Within PBEsol, a film, in (001) orientation, of Pt₂Ta (film thickness ~10 Å) is found to have an a of 4.797 Å, a b-axis length of 8.391 Å, an average nearest-neighbor distance of 2.663 Å and a thickness between the outermost atoms of 6.986 Å.
Within r2SCAN, Al₂Fe in Fddd is found to have an a of 4.593 Å, a b-axis length of 7.693 Å and a lattice parameter c of 8.516 Å.
NaRhSe₂ in R-3m was studied in r2SCAN, where its a equals 3.778 Å and its lattice parameter c equals 19.70 Å.
Within r2SCAN, AlAsInSb in P3m1 is found to have an a of 4.331 Å and a lattice parameter c of 7.112 Å.